{"formula": "ordered Cd0.2Hg0.8S", "sg": "Cm", "xc": "PBEsol", "remark": "without LO-TO splitting", "ω_max(Γ) [cm-1]": 286}
{"formula": "SrRh2Sn2", "sg": "I4/mmm", "xc": "PBEsol", "remark": "without LO-TO splitting", "ω_max(Γ) [cm-1]": 228}
{"formula": "CdHgZn3Te5", "sg": "R3m", "xc": "PBEsol", "remark": "without LO-TO splitting", "ω_max(Γ) [cm-1]": 190}
{"formula": "SrMg2Zn2", "sg": "I4/mmm", "xc": "PBEsol", "remark": "without LO-TO splitting", "ω_max(Γ) [cm-1]": 243}
{"formula": "Co2Pd3Ni", "sg": "P3m1", "xc": "PBEsol", "remark": "without LO-TO splitting", "ω_max(Γ) [cm-1]": 315}
{"formula": "ZrMo2SiC4", "sg": "P3m1", "xc": "PET-OMat-S (machine-learned potential)", "remark": "without LO-TO splitting", "ω_max(Γ) [cm-1]": 735}
{"formula": "Cs4RbCuSb2", "sg": "R-3m", "xc": "PBEsol", "remark": "without LO-TO splitting", "ω_max(Γ) [cm-1]": 238}
{"formula": "Sc6PtTe2", "sg": "P-62m", "xc": "PBEsol", "remark": "without LO-TO splitting", "ω_max(Γ) [cm-1]": 258}
{"formula": "MoPt5", "sg": "P-62m", "xc": "PBEsol", "remark": "without LO-TO splitting", "ω_max(Γ) [cm-1]": 191}
{"formula": "InGaAl3Sb5", "sg": "R3m", "xc": "PBEsol", "remark": "without LO-TO splitting", "ω_max(Γ) [cm-1]": 320}
{"formula": "Mg2Cd2HgTe5", "sg": "Imm2", "xc": "PET-MAD-S 1.6 (machine-learned potential)", "remark": "without LO-TO splitting", "ω_max(Γ) [cm-1]": 257}
{"formula": "Ta7Mo", "sg": "R-3m", "xc": "PBEsol", "remark": "without LO-TO splitting", "ω_max(Γ) [cm-1]": 192}
{"formula": "LaPtRhGe2", "sg": "P4/nmm", "xc": "PBEsol", "remark": "without LO-TO splitting", "ω_max(Γ) [cm-1]": 243}
{"formula": "CaO4", "sg": "P2/m", "xc": "SevenNet-0 (machine-learned potential)", "remark": "doubtful: it relaxed to a cell whose proportions differ from the given one's by over 8%; without LO-TO splitting", "ω_max(Γ) [cm-1]": 1468}
{"formula": "Ti2NbIn", "sg": "P4/mmm", "xc": "PBEsol", "remark": "without LO-TO splitting", "ω_max(Γ) [cm-1]": 251}
{"formula": "FrKCl2", "sg": "R-3m", "xc": "PET-MAD-S 1.6+D3(BJ) (machine-learned potential)", "remark": "without LO-TO splitting", "ω_max(Γ) [cm-1]": 134}
{"formula": "Cd4ZnSTe4", "sg": "R3m", "xc": "PET-OMAD-S (machine-learned potential)", "remark": "without LO-TO splitting", "ω_max(Γ) [cm-1]": 269}
{"formula": "Fe2Rh3Cu", "sg": "P-3m1", "xc": "r2SCAN", "remark": "without LO-TO splitting", "ω_max(Γ) [cm-1]": 247}
{"formula": "LaGa2Ge2", "sg": "P-3m1", "xc": "PBEsol", "remark": "without LO-TO splitting", "ω_max(Γ) [cm-1]": 214}
{"formula": "Ga2Si2O7", "sg": "P21/c", "xc": "PBEsol", "remark": "without LO-TO splitting", "ω_max(Γ) [cm-1]": 1166}
{"formula": "Zr6AuAg", "sg": "I4/mmm", "xc": "PET-OMat-S (machine-learned potential)", "remark": "without LO-TO splitting", "ω_max(Γ) [cm-1]": 205}
{"formula": "InSnSb", "sg": "R3m", "xc": "PET-MAD-S 1.6 (machine-learned potential)", "remark": "without LO-TO splitting", "ω_max(Γ) [cm-1]": 140}
{"formula": "MgZrRhZn", "sg": "F-43m", "xc": "MACE-MPA-0 (machine-learned potential)", "remark": "without LO-TO splitting", "ω_max(Γ) [cm-1]": 254}
{"formula": "IrPdGe", "sg": "P4/nmm", "xc": "PBEsol", "remark": "without LO-TO splitting", "ω_max(Γ) [cm-1]": 285}
{"formula": "TiTaPtAl3", "sg": "Amm2", "xc": "PET-OMAD-S (machine-learned potential)", "remark": "without LO-TO splitting", "ω_max(Γ) [cm-1]": 364}
{"formula": "SrCuGa2Al", "sg": "I-4m2", "xc": "PBEsol", "remark": "without LO-TO splitting", "ω_max(Γ) [cm-1]": 278}
{"formula": "LaRhPdP2", "sg": "P4/nmm", "xc": "PBEsol", "remark": "without LO-TO splitting", "ω_max(Γ) [cm-1]": 361}
{"formula": "V3Cu", "sg": "Cmmm", "xc": "PET-MAD-S 1.6 (machine-learned potential)", "remark": "without LO-TO splitting", "ω_max(Γ) [cm-1]": 278}
{"formula": "LaPtGa2Al", "sg": "Imm2", "xc": "PBEsol", "remark": "without LO-TO splitting", "ω_max(Γ) [cm-1]": 327}
{"formula": "palladium phosphide sulfide", "sg": "P213", "xc": "PET-OMat-S (machine-learned potential)", "remark": "without LO-TO splitting", "ω_max(Γ) [cm-1]": 415}
{"formula": "CuAsSe2", "sg": "Pnma", "xc": "rVV10", "remark": "without LO-TO splitting", "ω_max(Γ) [cm-1]": 226}
{"formula": "Fe4Co3", "sg": "I4/mmm", "xc": "PBEsol", "remark": "without LO-TO splitting", "ω_max(Γ) [cm-1]": 305}